Computed values

BEEF-vdW run on CGePb10 [P3m1, #156] finished: D(E) averaged from about 0.4 eV below to about 0.4 eV above E_F = 0.454 states/eV per atom
r2SCAN+SOC run on AsB2Bi3In2 [C2, #5] finished: ΔH_f = 0.37 eV atom⁻¹
SCAN run on AgNbZr2 [P4/mmm, #123] finished: atomic volume = 20.0 Å³ per atom
DFT (PBEsol) run on AuCl3Na4 [Pm-3m, #221] (remark: doubtful: two programs disagree under PBEsol; without LO-TO splitting) finished: highest Γ-point phonon frequency = 199 cm^-1
DFT (LDA) run on C4MgN4PbS4 [I-4, #82] (remark: doubtful: it relaxed to a cell whose proportions differ from the given one's by over 8%) finished: ΔH_f = -0.13 eV atom⁻¹
PET-MAD-S 1.6 (machine-learned potential) run on GaAl3PSb3 [R3m] finished: lowest Γ-point phonon frequency excluding acoustic modes (imaginary reported as negative) = 43.46 cm^-1
r2SCAN+D3(BJ) run on InSSbTe2 [C2/m, #12] finished: ΔH_f = -0.39 eV atom⁻¹
HSEsol run on Al4HfZr3 [Cm, #8] finished: D(E) averaged from about 0.2 eV below to about 0.2 eV above E_F = 0.441 states/eV per atom
vdW-DF-cx run on In2NSb [P-4m2, #115] (remark: doubtful: it includes the strain energy of another functional's geometry) finished: enthalpy of mixing ΔH_mix from the F-43m end members InSb and InN = 291.0 meV atom⁻¹
rev-vdW-DF2 run on CHf3N3Ta [Immm, #71] (remark: doubtful: it includes the strain energy of another functional's geometry) finished: ΔH_f = -1.67 eV atom⁻¹
PBEsol+D3(BJ) run on BeCd2Te3 [P3m1, #156], -1.2% isotropic strain within the (0001) plane finished: atomic volume = 28.3 Å³ per atom
DFT (PBEsol) run on Mo2N4Ru2TiV3 [C2, #5] (remark: doubtful: it relaxed to a cell whose proportions differ from the given one's by over 8%) finished: calculated band gap E_g = 0.00 eV